First-principles data

Q: What does SCAN give for Sr2HfPbO6 (space group Pmm2) (remark: doubtful)?
A: The direction-averaged hole mass m_h (harmonic mean) is 1.296 mₑ.

Task: estimate the PBEsol result for GeN₄SiSn (space group Pm) (uniaxially strained by +1% along [100], zero transverse strain) (remark: doubtful).
Answer: direction-averaged hole mass m_h (harmonic mean) 2.872 mₑ

Q: What does r²SCAN give for Al₄As₇Ga₃ (space group R3m) (+0.75% shear, axes [11̄00] and [0001])?
A: The direction-averaged hole mass m_h (harmonic mean) is 0.200 mₑ.

Task: estimate the rSCAN result for Ga₃O₆Sc (space group R3).
Answer: direction-averaged hole mass m_h (harmonic mean) 1.886 mₑ